{"compound": "Pd3 Sb2 Sn3", "space_group": "R-3m", "method": "DFT (PBEsol)", "softest optical mode frequency at q = 0 (negative if unstable) [cm^-1]": -85.19}
{"compound": "Ag1 Au2 Cu2 Ga2", "space_group": "C2/m", "method": "r2SCAN+SOC", "remark": "doubtful: it includes the strain energy of another functional's geometry", "formation energy from the elements [eV/atom]": -0.1}
{"compound": "HfPd2In", "space_group": "P4/mmm", "system": "+0.8% biaxial strain in the (001) plane", "method": "MACE-MPA-0 (machine-learned potential)", "V/N [Å3/atom]": 19}
{"compound": "SnC2N2Te2", "space_group": "P-1", "method": "rev-vdW-DF2", "electron band mass [m_e]": 1.12}
{"compound": "Al1 Ge2 Mo2 Pd3 W1", "space_group": "Pm", "method": "HSE06 hybrid DFT", "remark": "doubtful: it includes the strain energy of another functional's geometry", "formation energy from the elements [eV/atom]": -0.1}
{"compound": "As1 W1", "space_group": "I4_1md", "method": "SevenNet-0 (machine-learned potential)", "V/N [Å3/atom]": 17}
{"compound": "Ga2 In1 N5 Sc2", "space_group": "P-1", "system": "P-1 configuration, 56% heteroatomic pairs", "method": "HSE06 hybrid DFT", "remark": "doubtful: it includes the strain energy of another functional's geometry", "configurational energy (C2/m ordering taken as zero) [meV atom⁻¹]": -0.627}
{"compound": "BeAu2SiTeSe3", "space_group": "P1", "method": "BEEF-vdW", "remark": "doubtful: it includes the strain energy of another functional's geometry", "formation energy from the elements [eV/atom]": -0.2}
{"compound": "Al3 Cu1 Ni1 Pd1 Zr3", "space_group": "P-6", "method": "WC", "remark": "doubtful: it includes the strain energy of another functional's geometry", "formation energy from the elements [eV/atom]": -0.6}
{"compound": "Mn1 Nb1 O3", "space_group": "R-3c", "method": "PBEsol+DMFT", "largest long-lived d-shell local moment in the paramagnetic state [Bohr magnetons]": 4.827, "max. instantaneous d moment [Bohr magnetons]": 4.846}
{"compound": "Co1 Ge4 Nb4 Pt3", "space_group": "Pm", "method": "r2SCAN meta-GGA", "density of states within about 0.4 eV of the Fermi energy [states/eV per atom]": 0.571}
{"compound": "ZrCuAl", "space_group": "Imma", "method": "HSE12s", "density of states within about 0.2 eV of the Fermi energy [states/eV per atom]": 0.417, "spin polarization ratio near the Fermi energy [%]": -2.67, "largest on-site spin moment [Bohr magnetons]": 0.803}